First-principles data

1. trigonal Sr<sub>3</sub>Nb<sub>2</sub>TiO<sub>9</sub> (space group P-3m1), +1.5% uniaxial strain along [0001], other dimensions held: MACE-MPA-0 (machine-learned potential) energy difference ΔE with respect to the unstrained lattice 2.364 meV/atom, uniaxial normal stress (compression negative) 3.790 GPa
2. trigonal Cd<sub>2</sub>Sb<sub>2</sub>Te<sub>5</sub> (space group P-3m1), +1.5% uniaxial strain along [11-20]: DFT-HSE06 (remark: doubtful: the step to a band edge, which was taken from another method's bands, may not hold here) calculated energy gap 0.00 eV